DFT results

[CeF7]3- (solvent: water), capped octahedral, singlet
functional: ωB97M-V/SMD//B3LYP-D4 with no outer waters
HOMO eigenvalue: -10.908 eV
lowest virtual orbital energy εL (possibly a diffuse state): -0.117 eV
implicit-solvent free energy of solvation: -1766.2 kJ/mol
electric dipole moment with respect to the center of mass: 0.83 D

protonolysis reaction Pt(CH2CHCH2)2(g) + HCl(g) → Pt(CH2CHCH2)Cl(g) + CH3CHCH2(g)
functional: ωB97X-D3(BJ)
new Pt–Cl bond length in the first product: 2.24 Å
MBO of the newly formed Pt–Cl bond in product 1: 0.94
Hirshfeld partial charge on the Pt atom of the first product: 0.25 e
d(H–C) of the new bond in the second product: 1.10 Å
Mayer bond order of the second product's new hydrogen–carbon bond: 0.96

aqueous cleavage of the Si-N bond of Si(SiH3)(NH2)2-NHSiH3 (a cluster model of silicon-rich nitride) by water (helped by H3PO4), associative pathway, second alternative to the lowest one located, 3 additional explicit waters, etchant concentration 1 mol/L
functional: r²SCAN-D4/SMD//B3LYP-D4
remark: this method missed its lab check; ωB97M-V's Si-N barriers are far below those from measured etch rates
overall free-energy barrier ΔG‡ (25 °C, largest climb from the reactants or any earlier minimum): 61.5 kJ/mol

wurtzite AlN with 8.33% Mg and 8.33% Si on the cation sublattice, cell and ions relaxed to zero stress, single Al40Mg4Si4N48 SQS cell
functional: DFT-PBEsol
longitudinal sound velocity v33^D: 10.59 km s⁻¹

nitrogen substituting for oxygen in amorphous indium gallium oxide with In:Ga = 1:1, at an O site originally bonded to Ga at 1.82 Å, In at 2.03 Å, Ga at 2.11 Å
functional: HSE06 (relaxed in HSE06)
remark: a learned potential made the glass; not checked against measurements, and a related check on crystals missed; the RPA puts such levels lower in energy; one site in one model; includes a lasting rearrangement of the glass
(+/-) thermodynamic transition level below the conduction band edge: 0.76 eV

amorphous Ga-Zn oxide (Ga:Zn = 1:1), Zn atom (neighbours O at 1.91, 1.94, 1.98 and 2.00 Å; nearest metal Zn at 2.92 Å; 4.99 Å from the defect) at an O vacancy (charge +1; the missing O was bonded to 2 Ga and 1 Zn; nearest metals Ga at 1.8 Å, Zn at 2.2 Å, Ga at 2.9 Å, Zn at 2.9 Å and Ga at 3.2 Å)
functional: LAK on r²SCAN geometries
remark: not checked against measurements; a learned potential made the glass; the isotropic part lacks core polarization; this form is never the stable one in HSE06
isotropic HFCC of ⁶⁷Zn: 12.4 MHz
smallest-magnitude ⁶⁷Zn A-tensor principal component: 11.0 MHz
principal ⁶⁷Zn HFCC (middle in magnitude): 11.5 MHz
⁶⁷Zn hyperfine principal value (largest in magnitude): 14.7 MHz

diamond cubic Si (Fd-3m), Cd on Si's site, charge 0, spin 1, about C3v symmetry, nucleus: Si with 3 Si at 2.33 Å and 1 Cd at 2.47 Å, 4.18 Å from the atom with the most spin
functional: PBEsol on HSE06 geometries
remark: the ground state is unsure; rough, as it's sensitive to the k-mesh; the isotropic part lacks core polarization
²⁹Si isotropic hf coupling (Axx + Ayy + Azz)/3: 5.93 MHz
b(²⁹Si) (A∥ = a + 2b): 0.77 MHz

gaseous RhI4⁻, singlet, anion of: rhodium tetraiodide
functional: ωB97X-D3(BJ)
remark: a ground state's spin is unsure
Rh Hirshfeld charge: 0.15 e
algebraically smallest Hirshfeld charge of an individual iodine atom: -0.36 e
Hirshfeld charge of the most positive iodine atom: -0.21 e

wurtzite GaN, Re-for-Ga substitution (Re_{Ga}), total magnetic moment 1 μB for q = +3 and 2 μB for q = +2
functional: HISS
generalised configuration coordinate offset ΔQ between the +3 and +2 charge states: 1.36 amu^½ Å
peak atomic displacement for the +3/+2 charge-state pair: 0.08 Å

hydroxylated α-cristobalite SiO2(101) (single silanols, 4.9 OH/nm²), C atom (in C9H22N3, which has no bond to the surface; bonded to 3 H and C; one of 4 alike) of reacted N,N'-diisopropyl-N'',N''-dimethylguanidine (turned into C9H22N3 (with H from the slab, with no bond to the surface)), at a coverage of 0.61/nm²
functional: HSE06 ΔSCF on r²SCAN+rVV10 geometries
remark: not checked against measurements; other products may be lower
core-level C 1s binding-energy shift (relative to C bonded to 3 H and C in gaseous Hguan, 1.52 Å from its heavy neighbour): 0.97 eV

short-circuited SrRuO3/BaTiO3/SrRuO3 (001) capacitor with a tetragonal P4mm film and RuO2-terminated electrodes, 17 cation planes thick, ending in BaO, cubic perovskite SrRuO3 strained to fit the film, abrupt single-domain model, with La in place of all the outermost cations at its top interface, polarized away from the top interface, reached by spontaneous reversal from the opposite polarity
functional: PBEsol on r²SCAN+rVV10 geometries
remark: not checked against measurements; sensitive to spin; a band edge is near the Fermi level in r2SCAN+rVV10, so carriers may spill into the film
electric field in the film perpendicular to the interfaces (positive in the polarisation direction): -0.7 MV/cm

bare C54-phase TiSi2(001), reaction HfCl4 → HfCl3* + Cl* at a full inhibitor layer of aniline (bound by aniline → C6H6N* + H*; 4.5 per nm²), less one molecule per cell,, 1.57 nm² supercell, gas pressure 10 Pa
functional: transition-state theory on r²SCAN+rVV10
remark: not checked against measurements; from a constrained structure, not a true saddle; the inhibitors move aside, over an unknown barrier; the slab has a lower form; the top may be a constrained point on the way into the layer; with estimated vibrations
lg(A/s⁻¹) for the forward reaction of the adsorbed reactant, T = 250 °C: 13.2
log k (base 10, k in s⁻¹) for the surface reaction from the adsorbed state at 250 °C: 4.4

peracetic acid (PAA) oxidation of the Si–Si bond of the Si model cluster Si(SiH3)(OH)2–SiH3 in aqueous solution, 3 extra explicit H2O, [etchant] = 1 M, multistep oxidation pathway
functional: r²SCAN-D4/SMD//B3LYP-D4
remark: this method missed its lab check
overall free-energy barrier ΔG‡ (25 °C, largest climb from the reactants or any earlier minimum): 56.8 kJ/mol
log10 of the per-bond transition state theory rate in s⁻¹ at 25 °C in 1 M etchant: 2.8

Si dangling bond back-bonded to three O atoms near the interface of SiO2 on Si0.75Ge0.25(110) strained to Si, 4.3 Å into the amorphous SiO2 from interface 2, Fermi level at the VBM of Si0.75Ge0.25, against H2 molecules
functional: DFT-r2SCAN
remark: one site in one model; not checked against measurements
formation energy starting from the H-saturated site, charge state q = +1: 1.63 eV
formation energy starting from the H-saturated site, charge state q = 0: 1.92 eV

Al(CH3CH(CH2)CH3)3 + RhCl3 → Al(CH3CH(CH2)CH3)3Cl + RhCl2 (all species adsorbed, RhAl(110), Al/Rh termination)
functional: optB88-vdW//rev-vdW-DF2
remark: this method puts whole depositions too far uphill
ΔrE for separately adsorbed species: -0.67 eV

polar orthorhombic (Pca21) Hf0.5Zr0.5O2 with La on 3.12% of the cation sites and F on 1.56% of the anion sites, cell and ions relaxed to zero stress, single Zr16Hf15LaO63F SQS cell
functional: DFT-r2SCAN
remark: not checked against measurements
one third of the trace of the optical dielectric tensor: 4.84

non-crystalline Al2O3 carrying 7.2 OH per nm² of surface, N atom (in C12H33HfN4; bonded to H, 2 C and Hf; donating an H bond to O) of reacted Hf(NEtMe)4 (turned into C12H33HfN4 (with H from the slab, on O)), at a coverage of 0.45/nm²
functional: PBEsol ΔSCF on r²SCAN+rVV10 geometries
remark: not checked against measurements; one small patch, and a learned potential made the glass; the surface is metastable, as it has a lower form; other products may be lower
ΔBE(N 1s) relative to N bonded to 2 C and 1 Hf in Hf(NEtMe)4(g): 1.77 eV

peroxide center from intrinsic hole trapping (q = +2) in amorphous indium-gallium-zinc oxide with a metal atom ratio of 10:1:1, on atoms no more than a few Å from an O site at the VB top that originally had 2.04 Å, 2.06 Å and 2.11 Å bonds to In
functional: DFT-r2SCAN
remark: a learned potential made the glass; not checked against measurements, and a related check on crystals missed; one site in one model
(2+/0) thermodynamic transition level below the conduction band edge: 0.90 eV
(2+/0) thermodynamic transition level above the valence band edge: 0.14 eV

hydroxylated anatase TiO2 (001) facet with 4.7 singly coordinated OH groups per nm², Mo atom (in F5Mo; bonded to 5 F, and to O of the surface) of reacted MoF6 (split into F5MoO (with O from the slab, on Ti) and F (on Ti)), at a coverage of 0.78/nm²
functional: HSE06 ΔSCF on r²SCAN+rVV10 geometries
remark: its lab check passed, but had no case like this; the real surface's full reconstruction is left out; its calibration, in a metal, may not carry over; other products may be lower; less sure, as electrons probably drifted into a level that the hole pulls down; functionals disagree widely; less sure for a transition metal in a compound
Mo 3d5/2 binding energy (referenced to the vacuum level of the adsorbate-free surface, calibrated to one measured line): 241.25 eV

gas-phase dissociative ionization e⁻ + PMe2Ph → PMe2 + Ph⁺ + 2 e⁻
functional: ωB97M-V//ωB97X-D3(BJ)
remark: not checked against measurements
thermochemical reaction threshold ΔE(0 K): 11.69 eV

In-Ga-Zn oxide (amorphous, 4:2:3 metal atomic ratio), O atom (neighbours Zn at 1.99 Å (which has 5 O), In at 2.01 Å (4 O), In at 2.07 Å (5 O); 2.66 Å from the defect) at an O vacancy holding one H (charge +1; as H on metal; the missing O was bonded to 2 In and 1 Ga; nearest metals Ga at 1.6 Å, In at 2.1 Å, In at 2.9 Å, In at 3.1 Å and Ga at 3.2 Å)
functional: LAK on r²SCAN geometries
remark: such values missed their lab check; a learned potential made the glass; the sign means little, as η is near 1
C_Q (e²qQ/h) of ¹⁷O: 5.12 MHz
electric field gradient asymmetry parameter: 0.88

reaction Mo(C6H6)(CO)2(g) + e⁻ → Mo(C6H6)(CO)⁺(g) + CO(g) + 2e⁻
functional: ωB97M-V//ωB97X-D3(BJ)
remark: not checked against measurements; far from the other functionals
thermochemical reaction threshold ΔE(0 K): 8.15 eV

the reaction MoOI* → MoO* + I* on Si-terminated Mo3Si(110)
functional: RPBE//rev-vdW-DF2
Ea from the adsorbed reactant: 0.46 eV

reaction CCCHCHCHCHCHO* + O* → CCCHCHCHCHCO* + OH* on the Cu(111) surface
functional: RPBE//rev-vdW-DF2
energy barrier measured from the isolated adsorbed reactants: 1.23 eV

the gas-phase dissociative electron attachment e⁻ + W(CO)5(OH2) → W(CO)4(OH2)⁻ + CO
functional: ωB97M-V//ωB97X-D3(BJ)
remark: not checked against measurements
thermochemical reaction threshold ΔE(0 K): 0.38 eV

gas-phase dissociation Ga(MeCp) → Ga + MeCp
functional: r²SCAN-D4//ωB97X-D3(BJ)
remark: not checked against measurements
BDE at 0 K: 3.46 eV

Ta (Im-3m, no. 229), randomly placed Al atoms on Ta sites, c = 12.0/100 per lattice site
functional: DFT-PBEsol
typical Al–Al NN distance: 3.19 Å
typical interatomic distance from aluminum to the closest tantalum atom: 2.79 Å
typical Ta–Ta NN distance: 2.79 Å

wurtzite AlN with Mg on 2.08% of the cation sites and O on 2.08% of the anion sites, unstressed, one Al47MgN47O SQS, uniform polarity inversion across the flat-layer hexagonal state
functional: DFT (LDA)
remark: not checked against measurements
polarization reversal barrier: 182.1 meV per formula unit
relative energy of the reversed state (initial state = 0, dopants not redistributed): 0.0 meV per formula unit

wurtzite-type AlN with Sc substituting 33.3% of the cations in c-axis-oriented columns, Al32Sc16N48 cell at its equilibrium lattice parameters
functional: r²SCAN+rVV10
crystal density: 3.388 g cm⁻³
effective polar phonon frequency perpendicular to the c axis: 616 cm-1
effective polar phonon frequency for E ∥ c: 496 cm-1

Hf atom in an interstitial position near the boundary between monoclinic HfO2(001) and amorphous SiO2, d = 1.1 Å from interface 2 into a-SiO2, bonding: 5 O (q = +4), 6 O (q = -2)
functional: DFT-HSE06
remark: one site in one model; a metastable level; includes a wider rearrangement of the stack; the defect moves or rebonds away from this site; this method missed its lab check; includes rebonding
vertical level above the valence band of monoclinic HfO2, charge +1 to 0: 5.26 eV
E(q = 0, geometry of q = +1) − E(q = 0, relaxed geometry): 1.62 eV
vertical level above the valence band of monoclinic HfO2, charge 0 to +1: 1.56 eV
E(q = +1, geometry of q = 0) − E(q = +1, relaxed geometry): 2.08 eV
mass-weighted structural difference between the equilibrium geometries in charge states +1 and 0: 7.3 amu^½ Å

chromium adatom on a free-standing trigonal-prismatic (2H) WS2 monolayer
functional: rev-vdW-DF2
remark: not checked against measurements
binding energy of the free neutral atom to the sheet (positive if bound): 1.09 eV

aqueous oxidation of the Si-H bond of SiH(SiH3)2-H (a cluster model of silicon) by H2O2 with NH3, multi-step oxidation pathway, 3 extra explicit waters, 1 mol L⁻¹ pre-associated etchant
functional: PBE0-D3(BJ)/SMD//B3LYP-D4
remark: this method missed its lab check; the change with temperature is unreliable
decadic logarithm of the Eyring–Polanyi rate per bond in s⁻¹ at 80 °C with the pre-formed etchant complex at 1 mol dm⁻³: -2.8